Simulation summary

Compound, Symmetry, System, Method, Remark, Result
ordered ZrSe0.5Te1.5, -, atomically thin sheet, hybrid DFT (HSE06), -, theoretical gap between filled and empty levels 0.121 eV
Ga2Se2Te, I41md, "Ti substituting for Ga, 1 in 16", DFT-PBEsol, -, substitution energy 0.04 eV
Ag7Al(100), #139, 8.1 Å film, hybrid DFT (HSE06), doubtful: it includes the strain energy of another functional's geometry, surface energy 0.91 J/m2
NiAu5In4, #12, -, hybrid DFT (HSE06), -, theoretical band gap 0.00 eV
YRhPdIn, F-43m, -, DFT (r2SCAN), -, volume 18.6 Å³/atom
Sc2Hf3NbN6, #12, -, DFT-PBEsol, -, density of states within about 0.4 eV of the Fermi level 0.261 states/eV per atom
Ni2CuAl4, #38, -, MS1, -, density of states within about 0.2 eV of the Fermi level 0.342 states/eV per atom
Hf5IrGa2, #69, "neutral Ga vacancy, 32-atom cell, from the pure elements", hybrid DFT (HSE06), doubtful: it includes the strain energy of another functional's geometry, formation energy 2.13 eV
mitrofanovite Pt3Te4, R-3m, "Al substituting for Pt (next to 3 Pt and 3 Te), 1 in 12", DFT (r2SCAN), -, substitution energy 0.46 eV
WSnS3Te, #44, -, vdW-DF2, doubtful: it includes the strain energy of another functional's geometry, formation energy -0.43 eV/atom
Rb2PdH4(100), #136, 14.5 Å film, WC, -, ionization potential 4.36 eV
TiAu2, #139, "Si-on-Au substitution, 1 in 18", PBEsol+DMFT, -, largest lasting moment of a d shell in the paramagnet 0.622 μB; largest instantaneous moment of a d shell 1.710 μB